Simulation summary

Compound; Space group; Functional; Calculated bandgap [eV]
ordered Mg₀.₂₅Cd₀.₂₅Hg₀.₅S; No. 121; r²SCAN; 1.13